Computed values

compound; system; theory; remark; result
a 2-atom Pd cluster on α-cristobalite SiO2(101) with 4.9 single silanols per nm²; lowest form found, unreacted with the surface; HSE06+D3(BJ)//r2SCAN+rVV10; the same calculation in r2SCAN+rVV10 missed its lab check; "cluster binding energy per atom vs. separated adatoms on the surface (positive = bound) 0.19 eV; detachment energy of one atom to an isolated adatom 0.37 eV; E_b/n relative to isolated gas-phase atoms (positive = bound) 1.16 eV"
splitting of adsorbed CO into carbon and oxygen adatoms on the (10-15) surface of ruthenium precovered with 8.9 CO per square nanometer; 1.35 nm² of surface per periodic cell; harmonic transition-state theory on RPBE//rev-vdW-DF2; "the layer rearranges into a higher form than its reference, and a lower one may exist; the search may have missed a lower arrangement of the layer; any barrier to entering the layer is left out"; log10 γ (reaction probability per gas-phase collision with the surface, no blocking by the layer, 300 °C) -9.4